{"formula": "CaP2Sn2", "sg": "R-3m, rhombohedral", "xc": "r2SCAN+rVV10", "N(E_F) [per eV per atom]": 0.080}
{"formula": "CoCuS4", "sg": "P2_1/c, monoclinic", "xc": "r²SCAN", "N(E_F) [per eV per atom]": 0.33}
{"formula": "Ag3Al2Ga", "sg": "Pmmn, orthorhombic", "xc": "r²SCAN", "N(E_F) [per eV per atom]": 0.25}
{"formula": "AsHfTe", "sg": "Immm, orthorhombic", "xc": "r²SCAN", "N(E_F) [per eV per atom]": 0.12}